Calculated properties

Compound  Symmetry  Functional  Result
Y2NiPtO6  P21/c  r²SCAN+U  volume 11.4 Å^3/atom
La₄Ni₂Sn₅  No. 12  r²SCAN  electron occupation of the 5d subshell per lanthanum atom 2.2; centroid of the occupied La 5d PDOS (EF = 0) -1.99 eV; electron occupation of the 4f subshell per lanthanum atom 0.1; centroid of the occupied La 4f PDOS (EF = 0) -1.40 eV; electron occupation of the 3d subshell per nickel atom 8.9; centroid of the occupied Ni 3d PDOS (EF = 0) -1.63 eV
Cu(H₂PO₂)₂  No. 61  r²SCAN+rVV10  formation energy from the elements -1.05 eV atom⁻¹
SbTeSe₃  No. 11  r²SCAN+rVV10  imaginary part of the dielectric constant due to interband transitions at 3 eV 18; imaginary part of the dielectric constant due to interband transitions at 5 eV 6.1
Ba₃RhAg₂  No. 62  r²SCAN  partial DOS of Ba 5d states at EF per eV and Ba atom 0.69; partial DOS of Rh 4d states at EF per eV and Rh atom 0.44; partial DOS of Ag 4d states at EF per eV and Ag atom 0.034
Cs₂MgVCl₆  No. 164  r²SCAN+U+rVV10 shifted to the HSE06 gap  refractive index in the long-wavelength limit 1.70; optical dielectric constant 2.90; n(589 nm) 1.72; long-wavelength Δn 0.016; birefringence Δn at 589 nm 0.017; Abbe's number 52
Hf₂ON₂  No. 11  r²SCAN  G 94.7 GPa; Young's modulus 242 GPa; Poisson's ratio σ 0.28; density 10.7 g/cm3; bulk modulus −V(∂P/∂V) 172 GPa; universal anisotropy index A^U 1.2
Y3HfRh4  P4/mmm  r²SCAN  G 38.0 GPa; Young's modulus 104 GPa; Poisson's ratio σ 0.37; density 9.23 g/cm3; bulk modulus −V(∂P/∂V) 131 GPa; universal anisotropy index A^U 0.12